DFT results

- YCuBi2 (P4/nmm), (100) surface, 9.0 Å film: N12 calculated bandgap energy 0.00 eV
- WIrRh (P21/m): DFT-HSE06 calculated bandgap energy 0.00 eV
- tetragonal BaRuP (P4/nmm), (101)-oriented surface, 14.9-Å-thick slab: r2SCAN+SOC calculated bandgap energy 0.00 eV
- tetragonal Li<sub>3</sub>AgPb<sub>4</sub>Te<sub>4</sub>F<sub>4</sub> (I-42m): DFT-HSE06 calculated bandgap energy 1.68 eV